Computed values

Task: estimate the r2SCAN+rVV10 result for the etch step *Hf + *OH + HBr(g) → *Hf-Br + H2O(g) (HBr turning OH into H2O) on hydroxylated monoclinic HfO2(-111), with 2.3 terminal OH and 2.3 bridging OH per nm² (1.31 nm² cell) (remark: not checked against measurements).
Answer: adsorption energy before reaction (negative if bound) -0.62 eV, reaction energy (from the separated reactants to the separated products) -0.50 eV, reaction energy (from the separated reactants to the adsorbed products, before desorption) -1.74 eV and desorption energy of the gaseous product 1.25 eV

Task: estimate the DFT-HSE06 result for the point defect Al_Ga in gallium mononitride (GaN) (electrically neutral).
Answer: distance from Al to N (the 4 nearest N) 1.90 Å and stretching force constant between Al and N (the 4 nearest N) 8.4 eV/Å²

Q: What does PBEsol ΔSCF on r2SCAN geometries give for the point defect Sb_N in β-trisilicon tetranitride (charge -2, on the N site with 3 Si at 1.73 to 1.74 Å, atom: Sb with 5 Si at 2.37 to 2.99 Å and 4 N at 2.71 to 2.99 Å, part of the defect) (remark: such values missed their lab check, which had only other elements)?
A: The core-level Sb 3d binding-energy shift (relative to Sb on Si's site at charge +1) is -5.42 eV.

Q: What does DFT-r2SCAN give for Ge (Fd-3m) with C on 0.463% of the Ge sites (2.0×10²⁰ cm⁻³) (periodic array of neutral dopants, at the undoped r2SCAN lattice, no spin-orbit coupling, conduction band edge taken at L) (remark: not checked against measurements)?
A: The dopant scattering potential for electrons (rms matrix element times cell volume, between states 1.11 Å⁻¹ apart and 0.03 eV from the band edge) is 130 eV Å³.

Task: estimate the RPA+rSE@PBEsol//r2SCAN+rVV10 result for RuCp2 adsorbed on amorphous Al2O3 with 7.2 OH per nm² (adsorbed without dissociation, 0.90/nm²) (remark: not checked against measurements; one small patch, and a learned potential made the glass; the surface is metastable, as it has a lower form).
Answer: adsorption energy (negative if bound) -0.77 eV

Q: What does DFT-r2SCAN give for an unsupported (111) film with a thickness of 1.12 nm, made of AlIr [#221] (13 atomic layers, symmetric Al termination) (remark: not checked against measurements)?
A: The excess energy over the bulk crystal (0 K, surplus atoms referred to Al metal) is 0.222 eV/atom and the excess energy per nominal surface area (0 K, surplus atoms referred to Al metal) is 1.49 J/m².

Task: estimate the DFT-r2SCAN result for borosilicate glass with four B for every 15 Si, containing one interstitial Ru atom (in the 0 charge state, mean over the most stable site of each cell) (remark: this method missed its lab check; the glass is a bond-switching model).
Answer: distance from Ru to its nearest atom 2.12 Å

Task: estimate the HSE06 ΔSCF on r2SCAN geometries result for an O atom (neighbours Ga at 1.86 Å (which has 4 O), Ga at 1.90 Å (5 O), In at 2.28 Å (6 O), In at 2.45 Å (6 O)) in amorphous In-Ga oxide (In:Ga = 2:1) (defect-free, quenched sample 2) (remark: not checked against measurements; a learned potential made the glass).
Answer: core-level O 1s binding-energy shift (relative to its element's mean in the defect-free film) 0.43 eV

Q: What does DFT-r2SCAN give for a Zn atom (bonded to 4 O; 3.79 Å from the defect) at an O vacancy holding one H (charge -1; as H on metal; the missing O was bonded to 3 Ga; nearest metals Ga at 1.9 Å, Ga at 2.4 Å, Ga at 2.5 Å, Ga at 2.7 Å and Zn at 3.4 Å) in amorphous InGaZnO4 generated with a cooling rate of 3 K/ps (remark: not checked against measurements; a learned potential made the glass; it may ionize in a larger cell; metals trap two of the electrons, and in HSE06 such forms are almost never as stable as charge +1; without the cell's charged background, about 0.2 eV higher per unit of positive charge; with the core hole its sign may differ)?
A: The initial-state Zn 1s binding-energy shift (relative to its element's mean in the defect-free film) is -0.10 eV and the initial-state Zn 1s binding-energy shift (relative to the same atom without the defect) is 0.09 eV.

Q: What does B2GP-PLYP-D3(BJ)//ωB97X-D3(BJ) give for the gas-phase dissociation MoCl2(NCMe) → MoCl2 + MeCN (NCMe: acetonitrile) (remark: not checked against measurements)?
A: The bond dissociation energy at 0 K is 1.86 eV.

Q: What does r2SCAN-D4/SMD//B3LYP-D4 give for the breaking of the Si-C bond by H2O attack on Si(CH3)3-CH3 (a molecular model of low-k organosilicate) in aqueous media (3 further explicit waters, in pure water, dissociative path) (remark: this method missed its lab check; no saddle was found, so a constrained structure stands in for it)?
A: The Gibbs energy of the second transition state relative to the separated reactants (Si-O forms and H transfer, 25 °C) is 200.1 kJ/mol.

Task: estimate the B2GP-PLYP-D3(BJ)//ωB97X-D3(BJ) result for the gas-phase dissociative electron attachment e⁻ + Hf(MeCp)(NMe2)3 → Hf(MeCp)(NMe2)2 + NMe2⁻ (remark: not checked against measurements).
Answer: thermochemical threshold energy at 0 K 3.53 eV

Q: What does rev-vdW-DF2 give for N adatom on the Ir(111) surface with an initial CH areal density of 5.8 nm⁻² (simulation cell of 1.03 nm² in the surface plane)?
A: The shortest bond from adsorbate N to surface Ir is 1.95 Å.

Q: What does r2SCAN with HSE06 band edges give for P on In's site in wurtzite InN [P63mc] (with chemical potentials relative to the elements of -1.29 eV for P and 0 eV for In) (remark: an unsure finite-size correction; not checked against measurements)?
A: The formation energy with Fermi level at valence band top (charge +2) is -2.17 eV and the formation energy with Fermi level in mid gap is -1.49 eV.

Q: What does harmonic transition-state theory on RPBE//rev-vdW-DF2 give for the dissociation of adsorbed cyclo[C(CH2CH3)(SiI2)CHCHCHCH] into adsorbed EtCp and SiI2 on the Ru/Si-terminated (110) surface of CsCl-type RuSi?
A: The log10 of the forward rate constant in s⁻¹ (200 °C) is -0.1, the log10 of the forward rate constant in s⁻¹ (300 °C) is 2.1, the log10 of the forward rate constant in s⁻¹ (400 °C) is 3.7 and the log10 of the backward rate constant in s⁻¹ (300 °C, per site at unit coverages) is 9.2.

Q: What does LAK + Boltzmann transport with a constant relaxation time give for OsMo2B2 [#58] (at the r2SCAN equilibrium geometry, lattice constants ordered c < a < b) (remark: the same calculation in r2SCAN missed its lab check on Hall coefficients for a constant mean free path)?
A: The ordinary weak-field Hall coefficient at 295 K (negative if electron-like) (field along a) is -1.81 ×10⁻¹⁰ m³/C, the ordinary weak-field Hall coefficient at 295 K (negative if electron-like) (field along b) is -0.755 ×10⁻¹⁰ m³/C, the ordinary weak-field Hall coefficient at 295 K (negative if electron-like) (field along c) is 1.55 ×10⁻¹⁰ m³/C and the ordinary weak-field Hall coefficient at 295 K (negative if electron-like) (averaged over directions) is -0.339 ×10⁻¹⁰ m³/C.

Q: What does HISS give for the point defect Pt_i in 4H-carborundum (overall spin moment 0 μB when the defect charge is +2, 1 μB when it is +1) (remark: other motions may carry the capture; such barriers missed their lab check, and real ones can be far lower)?
A: The Marcus capture barrier (electron capture at charge +2) is 1.92 eV.

Task: estimate the ωB97M-V//ωB97X-D3(BJ) result for the gas-phase dissociative electron attachment e⁻ + α-terpinene → C10H15⁻ (SMILES C[C](C)C1=CC=C(C)CC1) + H (parent molecule: 1-isopropyl-4-methyl-1,3-cyclohexadiene) (remark: not checked against measurements).
Answer: thermochemical threshold energy at 0 K 2.77 eV

Q: What does ωB97M(2)//PBE0-D3(BJ) give for the gas-phase reaction Ge(OiPr)4 + HF → GeF(OiPr)3 + iPrOH (remark: not checked against measurements)?
A: The reaction enthalpy at 298 K is -16.6 kJ/mol.

Q: What does r2SCAN+rVV10 give for the reaction benzotriazole → C6H4N3* + H* (by C-H scission) on clean (111) surface of copper (lateral cell area: 0.88 nm²) (remark: not checked against measurements)?
A: The reaction energy (from the separated reactants to the adsorbed products) is -0.78 eV.

Q: What does DFT-r2SCAN give for a Zn atom (bonded to 4 O; 2.80 Å from the defect) at interstitial H (charge +1; as a hydroxyl; nearest metals Ga at 2.4 Å, In at 2.4 Å, In at 2.7 Å, Zn at 2.8 Å and Zn at 3.0 Å) in a-InGaZnO (In:Ga:Zn = 2:1:2) (remark: such values missed their lab check; a learned potential made the glass)?
A: The quadrupole coupling C_Q of ⁶⁷Zn is -13.2 MHz and the field-gradient asymmetry η is 0.31.

Task: estimate the one-shot HSE06 on r2SCAN+rVV10 orbitals and geometries result for a free-standing (101) film of 6 cation layers cut from tetragonal (P42/nmc) HfO2 (indexed on a 3.6 × 3.6 × 5.2 Å cell, 1×2 cell, bare, doped with 2 La for Hf and 1 O vacancy per 89 Å² cell, dopants in the outermost cation layer) (remark: not checked against measurements; the doped film is only metastable; the k-mesh can miss a band edge).
Answer: ionisation energy (face near the dopants) 7.28 eV, ionisation energy (far face) 7.90 eV, electron affinity (face near the dopants) 1.23 eV, electron affinity (far face) 1.84 eV and calculated band gap (counting any surface states) 6.06 eV

Task: estimate the ωB97M-V//r2SCAN+rVV10 with a CCSD(T) cluster correction result for the reaction O-H* + SiMe3(OMe) + H2O → O-SiMe3* + MeOH + H2O (first ligand exchange) on α-cristobalite SiO2(101) surface with a single-silanol density of 4.9 nm⁻² (1.63 nm² slab cell) (remark: not checked against measurements).
Answer: co-adsorption energy of both molecules before reaction (negative if bound) -1.50 eV, reaction energy (from the separated reactants to the separated products) -0.43 eV, reaction energy (from the separated reactants to the adsorbed products, before desorption) -1.48 eV and desorption energy of both gaseous products 1.05 eV

Q: What does DFT-PBEsol give for ε-ZrH2 [I4/mmm] (r2SCAN structure)?
A: The ballistic conductance per area (across the (001) plane) is 0.412 ×10¹⁵ S/m², the ballistic conductance per area (across the (100) plane) is 0.392 ×10¹⁵ S/m², the ballistic conductance per area (across the (110) plane) is 0.377 ×10¹⁵ S/m², the ballistic conductance per area (across the (101) plane) is 0.399 ×10¹⁵ S/m² and the ballistic conductance per area (across the (111) plane) is 0.391 ×10¹⁵ S/m².

Q: What does DLPNO-CCSD(T)/CBS//B3LYP-D4 plus ωB97M-V/SMD solvation give for the aqueous reaction with reactants H2O and Ge(OH)2(GeH3)2 and products GeH4 and Ge(OH)3(GeH3) (1 mol dm⁻³ in pure water, undissociated forms, no explicit solvent) (remark: checked against only a few measurements)?
A: The Gibbs energy of reaction at 25 °C is -22.3 kJ/mol.

Q: What does optB88-vdW//rev-vdW-DF2 give for the reaction MoCp2* → Mo(Cp)* + (Cp)* on Si-terminated tetragonal MoSi2(112) (remark: the same calculation in rev-vdW-DF2 missed its lab check; the saddle is mainly another motion than the bond's breaking)?
A: The activation barrier from the adsorbed reactant is 0.35 eV.

Q: What does rev-vdW-DF2 give for Bi_Cl in free-standing monolayer BiOCl (remark: such values missed their lab check)?
A: The transition level above valence band (+2/+1) is 1.60 eV, the transition level below conduction band (+2/+1) is 1.15 eV, the transition level relative to the vacuum level (+2/+1) is -6.06 eV, the transition level above valence band (+1/0) is 1.57 eV, the transition level below conduction band (+1/0) is 1.18 eV and the transition level relative to the vacuum level (+1/0) is -6.09 eV.

Task: estimate the TASK result for an O vacancy near the interface of amorphous Al2O3 on the (001) surface of bixbyite In2O3 (2.4 Å from interface 1, on the bixbyite In2O3 side) (remark: one site in one model; the same calculation in HSE06 missed its lab check).
Answer: transition level above valence band of bixbyite In2O3 (+2/0) 2.07 eV

Task: estimate the r2SCAN-D4//ωB97X-D3(BJ) result for the gas-phase dissociative ionization e⁻ + Co(CO)(NO)(SMe2) → Co(CO)(SMe2) + NO⁺ + 2 e⁻ (remark: not checked against measurements).
Answer: thermochemical threshold energy at 0 K 12.09 eV

Task: estimate the DFT (LDA) result for perovskite-phase SrTiO3 with Ba occupying 3 of the Sr sites in 4 formula units (lowest arrangement found, (001) film clamped to the lattice of SrVO3, space group P4mm, pseudocubic axes a ≤ b) (remark: not checked against measurements; functionals give different forms of the perovskite cell; for one orientation of the dopants; the cell is polar, so this may be a frozen ferroelectric's response; omits the quantum motion that keeps real SrTiO3 non-polar; includes local shifts around the defects).
Answer: ionic polarization from formal charges 37.1 μC/cm²

Task: estimate the DFT-r2SCAN result for an O atom (bonded to 3 In and 1 Zn; 2.95 Å from the defect) at an O vacancy (charge 0; the missing O was bonded to 1 In and 3 Zn; nearest metals In at 1.5 Å, Zn at 1.8 Å, Zn at 1.9 Å, Zn at 2.6 Å and Zn at 3.0 Å) in amorphous In-Ga-Zn oxide (In:Ga:Zn = 5:1:6) (remark: such values missed their lab check; a learned potential made the glass).
Answer: quadrupole coupling C_Q of ¹⁷O 2.92 MHz and field-gradient asymmetry η 0.68

Task: estimate the HSE06 on r2SCAN geometries result for interstitial Ag (Ag_i) diffusion in AlTi2C [#194] (remark: not checked against measurements; a hybrid on so coarse a k-mesh is unreliable in a metal).
Answer: migration barrier (within the (001) plane) 0.29 eV